Formula  Symmetry  Theory  Result  experimental value
tetragonal CaMnBi2  #129  r2SCAN+rVV10  magnitude of the Mn quadrupole coupling constant 10.1 MHz; highest ν_NQR(Mn) 3.03 MHz  -
tetragonal CaLaIr4Si4  #123  r²SCAN  mean interband ε″ (800–2500 nm) 21  -
4H-SiC  -  r²SCAN  energy separation between the two highest valence bands 0.00 eV  -
tetragonal Ni2RhPt  #123  r²SCAN  absorption cross section per unit volume of a small sphere in water from 400 to 700 nm 12 μm²/μm³; absorption cross section per unit volume of a small sphere in water from 700 to 1350 nm 2.8 μm²/μm³  -
orthorhombic ErFe6Ga6  #71  r²SCAN  local magnetic moment on Er excluding 4f moments -0.15 Bohr magnetons  -
rhombohedral InGaCr2O6  #146  r2SCAN+U  electron eff. mass (ab plane) 1.6 m₀; electron effective mass along c 2.4 m₀  -
monoclinic Ca2InRhO6  #14  r2SCAN shifted to the HSE06 gap  calculated energy difference ΔE (absorption onset minus band gap) 0.03 eV; absorption threshold for vertical transitions at α = 10 μm⁻¹ 1.51 eV; direct absorption coefficient at 589 nm 14 per μm; ideal solar cell efficiency η (thickness L = 0.5 μm, direct absorption) 32.2 %  -
tetragonal Sr2Pb2GdCu3O8  #123  r2SCAN+U  EFG tensor eigenvalue V_zz for Gd -7.61 ×10²¹ V/m²; η_Q(Gd) 0.00; magnitude of the Gd quadrupole coupling constant 234 MHz; highest ν_NQR(Gd) 117 MHz  -
RbHoO2  R-3m  r²SCAN  elastic modulus c11 204 GPa; elastic modulus c12 56.0 GPa; elastic modulus c13 37.1 GPa; elastic modulus c33 163 GPa; elastic modulus c44 35.2 GPa; elastic modulus c14 6.9 GPa  -
La3GaTe2  Fddd  r2SCAN+rVV10  calculated band gap including spin-orbit coupling 0.00 eV  -
triclinic C20H14ClFeNO2  #2  r2SCAN+rVV10  EFG tensor eigenvalue V_zz for N -7.72 ×10²¹ V/m²; η_Q(N) 0.20; magnitude of the N quadrupole coupling constant 3.82 MHz; highest ν_NQR(N) 3.05 MHz; EFG tensor eigenvalue V_zz for Fe 10.6 ×10²¹ V/m²; η_Q(Fe) 0.23  -
rhombohedral Y2Ru3Zn  #166  r²SCAN  spectral width of the hyperbolic regime 0.00 eV; mean interband ε″ (800–2500 nm) 50  -
monoclinic Y3Pd2Cu4  #12  r²SCAN  Y 4d orbital occupancy per atom 2.0; yttrium 4d band centre (filled states only, Fermi level at zero) -2.52 eV; Pd 4d orbital occupancy per atom 9.4; palladium 4d band centre (filled states only, Fermi level at zero) -3.39 eV; Cu 3d orbital occupancy per atom 9.7; copper 3d band centre (filled states only, Fermi level at zero) -3.11 eV  -
Ba6RhN  C2/m  r2SCAN+rVV10  compression modulus 14 GPa  -
tetragonal ordered TiIn0.8Al0.2  #123  r²SCAN  calculated E_g 0.00 eV  -
cubic SrGaF6  #225  r²SCAN  unscreened intraband plasma energy 0.89 eV; ħω of the lowest plasmon 1.06 eV; above-plasmon transparency window width 8.75 eV; solar absorptivity of the opaque material 88 %; daylight transmission at 10 nm thickness 98 %; mean interband ε″ (800–2500 nm) 1.1  -
BaZnCo2F8  P-1  r2SCAN+U  formation energy relative to the convex hull 105 meV/atom; D_calc 4.58 g/cm3  -
ferberite (FeWO4)  P2/c  r2SCAN+U shifted to the HSE06 gap  refractive index along the b axis at 589 nm 2.36; refractive index (589 nm, 26° from c) 2.46; refractive index at 589 nm in a direction 26° from the a axis 2.56  refractive index 2.305 (ferberite, single listed value for biaxial crystal)
monoclinic Sc2Pt2Ga3Sn  #8  r²SCAN  average Bader volume of Sc 11.7 Å3; average Bader volume of Pt 24.6 Å3; average Bader volume of Ga 15.9 Å3; average Bader volume of Sn 22.1 Å3  -
trigonal Rb3Mn2SnF9  #164  r2SCAN+U  absolute value of the spin moment μ_S at the Mn site (SOC included) 4.24 Bohr magnetons  -
monoclinic Cd2SiF8  #12  HSE06  calculated smallest direct gap 6.81 eV; calculated band gap including spin-orbit coupling 6.13 eV  -
cubic CaLa3Ru  #221  r²SCAN  real permittivity ε′ at 633 nm -0.73; optical dielectric constant (imaginary part, 633 nm) 13  -
tetragonal Sc4Mg3Pd  #123  r²SCAN  compression modulus 60 GPa  -
monoclinic RbTaOBr4  #5  r²SCAN  r2SCAN gap without SOC 2.56 eV  -
Sr2Au4InSi3  P-4m2  r²SCAN  formation energy from the elements -0.52 eV atom⁻¹  -
monoclinic ZrFe2Pd8  #12  r2SCAN+SOC  anisotropy constant K 0.23 MJ/m³; magneto-crystalline anisotropy energy E_MCA 0.12 meV per magnetic atom; μ₀H_K 1.1 T; magnetic hardness parameter κ 1.01; BH_max limit 56 kJ/m³; spin contribution to the magnetization 0.53 T  -
monoclinic CuI2Cl  #11  r2SCAN+rVV10 shifted to the HSE06 gap  calculated energy difference ΔE (absorption onset minus band gap) 0.27 eV; absorption threshold for vertical transitions at α = 10 μm⁻¹ 1.98 eV; direct absorption coefficient at 589 nm 20 per μm; ideal solar cell efficiency η (thickness L = 0.5 μm, direct absorption) 21.5 %  -
trigonal CsNi2Se3  #164  r2SCAN+rVV10 shifted to the HSE06 gap  static refractive index n(0) 3.26; ε_∞ 10.6; index of refraction n for 589 nm light 3.44; long-wavelength Δn 1.041; birefringence at 589 nm 0.994; absorption threshold for vertical transitions at α = 1 μm⁻¹ 1.23 eV  -
tetragonal Na5Er4Si4O16F  #82  r²SCAN  average Bader volume of Na 8.3 Å3; average Bader volume of Er 12.1 Å3; average Bader volume of Si 2.7 Å3; average Bader volume of O 15.0 Å3; average Bader volume of F 11.3 Å3  -
orthorhombic Sr6BiSe4  #63  r2SCAN+rVV10  cell volume per atom 33.3 Å^3/atom  -
orthorhombic Cs2KScBi2  #72  r2SCAN+rVV10  formation energy relative to the convex hull 0.0 meV/atom; atomization energy per atom 2.67 eV atom⁻¹; D_calc 4.83 g/cm3; energy of formation including the spin-orbit interaction -0.693 eV atom⁻¹  -
Zr2N2Te  P63/mmc  r²SCAN  density of states at the Fermi energy including spin-orbit interaction 0.09 per eV per atom  -